crystal & symmetry & system & method & remark & result & observed \\
\hline
Ta4VCr2N7 & C2/m & - & MACE-MPA-0 (machine-learned potential) & - & min. optical phonon freq. at Γ (imag. as negative) -94.19 1/cm & - \\
Mg2ZrGeO6 & R3 & - & DFT (PBE) & doubtful & min. optical phonon freq. at Γ (imag. as negative) 171.6 1/cm & - \\
Ge3 Sn1 & P3m1, trigonal & +4.5% shear strain between [1-100] and [11-20] & GFN1-xTB (tight binding) & - & min. optical phonon freq. at Γ (imag. as negative) 28.64 1/cm & - \\
Si8 Ta3 W1 & Immm, orthorhombic & - & MACE-MPA-0 (machine-learned potential) & - & min. optical phonon freq. at Γ (imag. as negative) 107.8 1/cm & - \\
Ni1 Pt1 Si1 & F-43m, cubic & - & DFT (PBE) & - & min. optical phonon freq. at Γ (imag. as negative) 198.3 1/cm & - \\
Ga1 Hg1 O2 & Cmmm, orthorhombic & - & SevenNet-l3i5 (machine-learned potential) & - & min. optical phonon freq. at Γ (imag. as negative) -27.62 1/cm & - \\
C1 Hf4 N2 & I4/mmm, tetragonal & - & SevenNet-0 (machine-learned potential) & - & min. optical phonon freq. at Γ (imag. as negative) 92.20 1/cm & - \\
Ge1 N4 Si2 & Imma, orthorhombic & +0.8% biaxial strain in the (001) plane & GFN1-xTB (tight binding) & - & min. optical phonon freq. at Γ (imag. as negative) 105.5 1/cm & - \\
B2NAs & P-6m2 & on the lattice of B2NP & DFT (LDA) & - & min. optical phonon freq. at Γ (imag. as negative) -425.0 1/cm & - \\
fluorite-type PtAl2 & Fm-3m, cubic & - & RPBE & - & min. optical phonon freq. at Γ (imag. as negative) 224.9 1/cm & - \\
TiO2 & Fd-3m & +2.25% biaxial strain in the (001) plane, other dimensions held & DFT (LDA) & - & min. optical phonon freq. at Γ (imag. as negative) 120.5 1/cm; average electronic part of the relative permittivity 3.287; zero-frequency electronic refractive index (directional average) 1.813; optical anisotropy Δn (ne − no) -0.022 & unstrained TiO2 (anatase, I41/amd): refractive index 2.554 (at 589 nm); unstrained TiO2 (rutile, P42/mnm): electronic permittivity 7.3 (square of refractive index), size of the birefringence 0.287 (mean value) \\
NiAs-type PtBi & - & - & DFT (PBE) & - & min. optical phonon freq. at Γ (imag. as negative) 66.09 1/cm & - \\
F1 S3 Sc1 Zn2 & P-6m2, hexagonal & - & PET-MAD-S 1.6 (machine-learned potential) & - & min. optical phonon freq. at Γ (imag. as negative) 59.32 1/cm & - \\
PbLi6Sc & R-3m & - & PET-OMat-S (machine-learned potential) & - & min. optical phonon freq. at Γ (imag. as negative) 45.92 1/cm & - \\
Cu1 Pb3 Zr5 & P63/mcm, hexagonal & at 2 GPa & DFT (PBE) & - & min. optical phonon freq. at Γ (imag. as negative) 42.45 1/cm & - \\
Al2 As1 P1 & P-4m2, tetragonal & - & DFT (PBE) & - & min. optical phonon freq. at Γ (imag. as negative) 120.7 1/cm; average electronic part of the relative permittivity 8.799; zero-frequency electronic refractive index (directional average) 2.966 & - \\
Br1 Ca2 Cl1 H2 & P4mm, tetragonal & - & optB88-vdW & - & min. optical phonon freq. at Γ (imag. as negative) 109.9 1/cm & - \\
In1 N5 Sc4 & C2/m, monoclinic & - & PET-MAD-S 1.6 (machine-learned potential) & - & min. optical phonon freq. at Γ (imag. as negative) 140.8 1/cm & - \\
PbFCl-type LaOCl & - & - & PET-OMat-S+D3(BJ) (machine-learned potential) & - & min. optical phonon freq. at Γ (imag. as negative) 112.0 1/cm & - \\
PtSe2 & - & sheet, +1% uniaxial strain in its plane, at right angles to a shortest lattice vector, other dimensions held & DFT (r2SCAN) & - & min. optical phonon freq. at Γ (imag. as negative) 176.6 1/cm & - \\
Sr2HfPbO6 & P4/mmm & - & PET-OMat-S (machine-learned potential) & - & min. optical phonon freq. at Γ (imag. as negative) -88.25 1/cm & - \\
In1 O3 Sc1 & C2/m, monoclinic & - & MACE-MPA-0 (machine-learned potential) & - & min. optical phonon freq. at Γ (imag. as negative) 46.27 1/cm & - \\
C3 Hf2 Ti1 & I4/mmm, tetragonal & - & PET-MAD-S 1.6 (machine-learned potential) & - & min. optical phonon freq. at Γ (imag. as negative) 124.5 1/cm & - \\
Al1 Cu1 & P4/mmm, tetragonal & +2.25% biaxial strain in the (001) plane, other dimensions held & vdW-DF-cx & - & min. optical phonon freq. at Γ (imag. as negative) 204.8 1/cm & - \\